| Crystal | Symmetry | Theory | Result |
|---|---|---|---|
| Ag3BrCl2 | Cc, No. 9 | r²SCAN+rVV10 | mean Bader basin volume (Ag) 19.3 Å³; mean Bader basin volume (Br) 28.9 Å³; mean Bader basin volume (Cl) 25.3 Å³ |
| V5Mo5Si6 | Amm2, No. 38 | DFT-r2SCAN | mean Bader basin volume (V) 9.8 Å³; mean Bader basin volume (Mo) 15.6 Å³; mean Bader basin volume (Si) 14.9 Å³ |
| TiCuAuIn | F-43m | DFT-r2SCAN | mean Bader basin volume (Ti) 11.0 Å³; mean Bader basin volume (Cu) 15.6 Å³; mean Bader basin volume (Au) 22.8 Å³; mean Bader basin volume (In) 17.1 Å³ |
| CdUBr6 | C2/m, No. 12 | r²SCAN+rVV10 | mean Bader basin volume (Cd) 17.0 Å³; mean Bader basin volume (U) 19.9 Å³; mean Bader basin volume (Br) 38.3 Å³ |
| Zr3Co4Ga2 | C2/m | DFT-r2SCAN | mean Bader basin volume (Zr) 14.9 Å³; mean Bader basin volume (Co) 15.9 Å³; mean Bader basin volume (Ga) 15.9 Å³ |
| MoNiRu | P21/m | DFT-r2SCAN | mean Bader basin volume (Mo) 13.3 Å³; mean Bader basin volume (Ni) 11.3 Å³; mean Bader basin volume (Ru) 14.9 Å³ |
| RbMn(CO3)2 | P-1, No. 2 | r²SCAN+U | mean Bader basin volume (Rb) 25.9 Å³; mean Bader basin volume (Mn) 8.1 Å³; mean Bader basin volume (C) 3.2 Å³; mean Bader basin volume (O) 14.6 Å³ |
| CeSe2Br2 | P-1, No. 2 | r²SCAN+rVV10 | mean Bader basin volume (Ce) 18.7 Å³; mean Bader basin volume (Se) 31.8 Å³; mean Bader basin volume (Br) 36.4 Å³ |
| VRh3 | Pmmn, No. 59 | DFT-r2SCAN | mean Bader basin volume (V) 9.1 Å³; mean Bader basin volume (Rh) 14.9 Å³ |
| Zr5Fe6Al | Immm, No. 71 | DFT-r2SCAN | mean Bader basin volume (Zr) 14.7 Å³; mean Bader basin volume (Fe) 18.1 Å³; mean Bader basin volume (Al) 13.9 Å³ |
| BaSrZnGa | F-43m, No. 216 | DFT-r2SCAN | mean Bader basin volume (Ba) 29.7 Å³; mean Bader basin volume (Sr) 22.4 Å³; mean Bader basin volume (Zn) 34.3 Å³; mean Bader basin volume (Ga) 40.1 Å³ |
| BaMg6In4 | P-6m2, No. 187 | DFT-r2SCAN | mean Bader basin volume (Ba) 31.3 Å³; mean Bader basin volume (Mg) 9.4 Å³; mean Bader basin volume (In) 49.1 Å³ |